{"formula": "baddeleyite (zirconia)", "case": "vacancy–C defect pair (VO–CO), charge -1, spin 1/2, on the O site with 4 Zr at a mean 2.21 Å and the O site with 3 Zr at a mean 2.09 Å, about C1 symmetry, nucleus: Zr with 7 O at 2.06 to 2.28 Å, 3.39 Å from the atom with the most spin", "xc": "HSE06", "remark": "hardly checked against measurements for such a metal; much of the isotropic part may be the PAW potential's error; the isotropic part is numerically unsure by about 3 MHz; the orbital term is left out, and may be large; the isotropic part lacks core polarization", "isotropic ⁹¹Zr HFCC [MHz]": -9.72}
{"formula": "ordered Hf0.5Zr0.5O2", "sg": "Pc", "case": "H–vacancy defect pair (H_{i}–v_{O}), polar orthorhombic phase, Hf and Zr in alternate (001) planes, charge -2, spin 1/2, on the O site with 1 Hf and 2 Zr at a mean 2.11 Å, about C1 symmetry, nucleus: Zr with 1 H at 2.10 Å and 6 O at 2.10 to 2.75 Å, 3.17 Å from the atom with the most spin", "xc": "PBEsol on HSE06 geometries", "remark": "hardly checked against measurements for such a metal; much of the isotropic part may be the PAW potential's error; the isotropic part is numerically unsure by about 3 MHz; the orbital term is left out, and may be large; the isotropic part lacks core polarization", "isotropic ⁹¹Zr HFCC [MHz]": -49.3}